DFT results

Calculations on a neutral Mo vacancy in MoAl5 (P-1) (36-atom cell, Mo-rich) with DFT (PBE) yield a defect formation energy of 2.91 eV. With DFT (r2SCAN), we obtain for a neutral missing Se atom in a sheet of gallium(II) selenide (GaSe) (supercell size: 36 atoms, chemical potential limit: Se-rich) (remark: doubtful: it includes the strain energy of another functional's geometry) a defect formation energy of 3.11 eV. With DFT (PBEsol), we obtain for a neutral Ti-on-Ta antisite defect in TiTaAl4 (Imma) (24-atom simulation cell, with respect to the elemental phases) a defect formation energy of -0.71 eV. Calculations on a neutral missing K atom in KH3F4 (R-3c) (32-atom simulation cell, with respect to the elemental phases) with SevenNet-l3i5 (machine-learned potential) yield a defect formation energy of 6.14 eV. Calculations on a neutral missing Si atom (site 3 of 4) in CGeSi14 (P-4m2) (32-atom simulation cell, with respect to the elemental phases) with SCAN (remark: doubtful: it includes the strain energy of another functional's geometry) yield a defect formation energy of 3.54 eV. With DFT (r2SCAN), we obtain for a neutral missing N atom in Ta6CN2 (P-31m) (27-atom simulation cell, with respect to the elemental phases) (remark: doubtful: it includes the strain energy of another functional's geometry) a defect formation energy of 3.74 eV. Calculations on a neutral missing Mo atom (site 2 of 2) in ordered W0.5Mo0.5N (Cm) (24-atom simulation cell, with respect to the elemental phases) with DFT (PBE) (remark: doubtful: it includes the strain energy of another functional's geometry) yield a defect formation energy of -1.38 eV. With SevenNet-l3i5 (machine-learned potential), we obtain for a neutral O vacancy (site 1 of 6) in GaAl3O6 (Cm) (30-atom cell, from the pure elements) a defect formation energy of 5.21 eV. Calculations on a neutral Li interstitial in low-temperature trilithium arsenate (32-atom simulation cell, with respect to the elemental phases) with revPBE+D3(BJ) (remark: doubtful: it includes the strain energy of another functional's geometry) yield a defect formation energy of 0.63 eV. With SevenNet-0 (machine-learned potential), we obtain for a neutral H interstitial defect in YSc2Ga2N5 (R-3m) (30-atom simulation cell, with respect to the elemental phases) a defect formation energy of 0.49 eV. With SCAN, we obtain for a neutral Mg-on-Cu antisite in MgCu2 (Fd-3m) (24-atom cell, Cu-rich) (remark: doubtful: it includes the strain energy of another functional's geometry) a defect formation energy of 0.85 eV. Calculations on a neutral missing Te atom (site 2 of 6) in Ge3Bi2Te6 (Cm) (33-atom simulation cell, with respect to the elemental phases) with optB88-vdW yield a defect formation energy of 2.02 eV. Calculations on a neutral missing N atom in zinc blende indium(III) nitride (supercell size: 32 atoms, chemical potential limit: N-rich) with DFT (PBE) (remark: doubtful: it includes the strain energy of another functional's geometry) yield a defect formation energy of 1.10 eV. Calculations on a neutral Sn interstitial in zinc blende Sn0.5Ge0.5 (supercell size: 32 atoms, chemical potential limit: Sn-rich) with rev-vdW-DF2 yield a defect formation energy of 2.59 eV. Calculations on a neutral Se vacancy (next to 4 Cd) in MgCd3Se2Te2 (Pm) (32-atom cell, from the pure elements) with DFT (r2SCAN) (remark: doubtful: it includes the strain energy of another functional's geometry) yield a defect formation energy of 2.93 eV. With LAK, we obtain for a neutral missing O atom (site 1 of 4) in ordered Sn0.75Ge0.25O2 (Pmmm) (24-atom simulation cell, with respect to the elemental phases) (remark: doubtful: it includes the strain energy of another functional's geometry) a defect formation energy of 4.65 eV. Calculations on a neutral missing Al atom (11-fold site) in delta-Pd2Al3 (P-3m1) (supercell size: 30 atoms, chemical potential limit: Pd-rich) with MACE-MPA-0 (machine-learned potential) yield a defect formation energy of 0.82 eV. Calculations on a neutral missing Se atom (site 2 of 6) in ordered In0.5Ga0.5AlSe3 (P1) (30-atom simulation cell, with respect to the elemental phases) with PBE+D3(BJ) (remark: doubtful: it includes the strain energy of another functional's geometry) yield a defect formation energy of 1.49 eV. With rev-vdW-DF2, we obtain for a neutral missing Re atom in NbReSi (P31m) (27-atom simulation cell, with respect to the elemental phases) (remark: doubtful: it includes the strain energy of another functional's geometry) a defect formation energy of 0.48 eV. Calculations on a neutral missing S atom in greenockite (cadmium(II) sulfide) (supercell size: 36 atoms, chemical potential limit: S-rich) with PET-OMat-S (machine-learned potential) yield a defect formation energy of 2.76 eV. Calculations on a neutral Si-on-Ni antisite defect in CoNiSi4 (R-3m) (24-atom simulation cell, with respect to the elemental phases) with WC (remark: doubtful: it includes the strain energy of another functional's geometry) yield a defect formation energy of 3.21 eV. With r²SCAN+D3(BJ), we obtain for a neutral Se-on-Mo antisite defect (site 1 of 4) in ordered MoSe0.75S1.25 (Cm) (24-atom simulation cell, with respect to the elemental phases) a defect formation energy of 6.22 eV. With DFT (PBEsol), we obtain for a neutral O interstitial in cubic strontium titanium oxide (40-atom simulation cell, with respect to the elemental phases) (remark: doubtful: it includes the strain energy of another functional's geometry) a defect formation energy of 3.69 eV. With DFT (LDA), we obtain for a neutral Ge-on-Zn antisite in chalcopyrite ZnGeP2 (I-42d) (32-atom cell, from the pure elements) (remark: doubtful: it includes the strain energy of another functional's geometry) a defect formation energy of 1.95 eV.